{"formula": "OH-terminated α-cristobalite SiO₂(101) with 4.9 single Si-OH groups per nm²", "case": "band of the O-H stretch of weakly hydrogen-bonded OH bonded to Si (the lower in wavenumber of 2 such; 2 modes per cell) at the reacting site before the step O-HfCl3* + Me2NNH2 → O-HfCl2(NHNMe2)* + HCl (earlier: HfCl4 binds at O-H and loses Cl as HCl), 1.6 nm² surface cell", "xc": "r²SCAN+rVV10", "remark": "such values missed their lab check in r2SCAN+rVV10; rough for a hydrogen-bonded group", "Morse-estimated fundamental ν01 [cm-1]": 3516}
{"formula": "(0001) face of beta-Si₃N₄ carrying 6.0 NH₂ sites and 6.0 NH sites per nm²", "case": "band of the N-H stretch of hydrogen-bonded NH2 bonded to Si (the lower in wavenumber of 2 such; one mode per cell) at the reacting site before the step N-H* + N-Hf(NH2)3* → (N)2Hf(NH2)2* + NH3 (earlier: HfCl4 binds at N-H and loses Cl as HCl, then NH3 replaces the grafted group's Cl with NH2, releasing HCl (three times)), 1.5 nm² surface cell", "xc": "r²SCAN+rVV10", "remark": "such values missed their lab check in r2SCAN+rVV10; rough for a hydrogen-bonded group", "Morse-estimated fundamental ν01 [cm-1]": 3013}
{"formula": "GaAs(110), with one OH on each top Ga and one H on each top As", "case": "band of the O-H stretch of weakly hydrogen-bonded OH bonded to Ga (one mode per cell) at the reacting site after the step O-H* + SiMe3(NMe2) → O-SiMe3* + HNMe2, 1.4 nm² cell", "xc": "r²SCAN+rVV10", "remark": "the product may have lower forms; rough for a hydrogen-bonded group", "Morse-estimated fundamental ν01 [cm-1]": 3584}
{"formula": "amorphous InGaZnO4 with 6.9 OH per nm²", "case": "band of the O-H stretch of weakly hydrogen-bonded OH bonded to two Zn (one mode per cell) at the reacting site after the step O-H* + O-MoO2Cl* → (O)2MoO2* + HCl (earlier: MoO2Cl2 binds at O-H and loses Cl as HCl), 1.2 nm² cell", "xc": "r²SCAN+rVV10", "remark": "such values missed their lab check in r2SCAN+rVV10; one small patch, and a learned potential made the glass; the product may have lower forms; rough for a hydrogen-bonded group", "Morse-estimated fundamental ν01 [cm-1]": 3587}
{"formula": "hydroxylated (1̄11) face of monoclinic-phase HfO₂ with singly coordinated OH at 2.3 nm⁻² and bridging OH at 2.3 nm⁻²", "case": "band of the O-H stretch of hydrogen-bonded OH bonded to two Hf (the higher in wavenumber of 2 such; one mode per cell) at the reacting site after the step O-H* + Si(nPr)Cl3 → O-Si(nPr)Cl2* + HCl, 1.3 nm² surface cell", "xc": "r²SCAN+rVV10", "remark": "such values missed their lab check in r2SCAN+rVV10; the product may have lower forms; rough for a hydrogen-bonded group", "Morse-estimated fundamental ν01 [cm-1]": 3160}
{"formula": "cubic (zinc-blende) ZnS(110) with H₂S adsorbed two-thirds molecularly and one-third dissociatively as SH and H, at one molecule per surface Zn site", "case": "band of the less bonded S-H stretch of hydrogen-bonded SH2 bonded to Zn (one mode per cell), 1.2 nm² surface cell", "xc": "r²SCAN+rVV10", "remark": "rough for a hydrogen-bonded group", "Morse-estimated fundamental ν01 [cm-1]": 2283}